{"formula": "amorphous gallium zinc oxide with an atomic Ga:Zn ratio of 1:2", "case": "Zn atom (bonded to 4 O at 1.93 to 2.09 Å), defect-free quenched configuration #6", "xc": "HSE06 on r²SCAN geometries", "remark": "such values missed their lab check; a learned potential made the glass; the sign means little, as η is near 1", "C_Q(⁶⁷Zn) [MHz]": 16.2}
{"formula": "a-In–Ga–Zn–O with cation ratio In:Ga:Zn = 1:3:6", "case": "Zn atom (bonded to 3 O; to 4 O without the defect; 2.23 Å from the defect) at an O vacancy (charge +2; the missing O was bonded to 1 Ga and 3 Zn; nearest metals Zn at 2.2 Å, Ga at 2.3 Å, Zn at 2.5 Å, Zn at 2.6 Å and Ga at 3.1 Å)", "xc": "HSE06 on r²SCAN geometries", "remark": "such values missed their lab check; a learned potential made the glass; includes a lasting rearrangement of the glass", "C_Q(⁶⁷Zn) [MHz]": 49.6}
{"formula": "amorphous indium zinc oxide with an atomic In:Zn ratio of 1:5", "case": "Zn atom (bonded to 4 O; 2.66 Å from the defect) at interstitial H (charge +1; as a hydroxyl; nearest metals Zn at 2.2 Å, Zn at 2.3 Å, Zn at 2.4 Å, Zn at 2.5 Å and Zn at 2.6 Å)", "xc": "LAK on r²SCAN geometries", "remark": "such values missed their lab check; a learned potential made the glass; the sign means little, as η is near 1", "C_Q(⁶⁷Zn) [MHz]": 20.1}
{"formula": "amorphous indium zinc oxide with an atomic In:Zn ratio of 1:2", "case": "Zn atom (bonded to 4 O; 3.99 Å from the defect) at an O vacancy with one H 2.6 Å away (charge -1; as H on metal; the missing O was bonded to 2 In and 1 Zn; the metals nearest to the vacant site are Zn at 1.7 Å, In at 1.7 Å, In at 1.9 Å, In at 3.2 Å and Zn at 3.7 Å)", "xc": "LAK on r²SCAN geometries", "remark": "such values missed their lab check; a learned potential made the glass; metals trap two of the electrons, and in HSE06 such forms are almost never as stable as charge +1", "C_Q(⁶⁷Zn) [MHz]": 18.5}
{"formula": "amorphous gallium zinc oxide with an atomic Ga:Zn ratio of 1:5", "case": "Zn atom (bonded to 4 O; 2.58 Å from the defect) at interstitial H (charge +1; as a hydroxyl; nearest metals Zn at 2.4 Å, Zn at 2.5 Å, Zn at 2.6 Å, Zn at 2.6 Å and Ga at 2.8 Å)", "xc": "LAK on r²SCAN geometries", "remark": "such values missed their lab check; a learned potential made the glass", "C_Q(⁶⁷Zn) [MHz]": -17.3}
{"formula": "a-In–Ga–Zn–O with cation ratio In:Ga:Zn = 2:1:3", "case": "Zn atom (bonded to 4 O; 3.75 Å from the defect) at an O vacancy (charge 0; the missing O was bonded to 3 In and 1 Zn; nearest metals In at 1.7 Å, Zn at 1.9 Å, In at 2.5 Å, In at 2.6 Å and In at 3.2 Å)", "xc": "LAK on r²SCAN geometries", "remark": "such values missed their lab check; a learned potential made the glass; includes a lasting rearrangement of the glass", "C_Q(⁶⁷Zn) [MHz]": -22.6}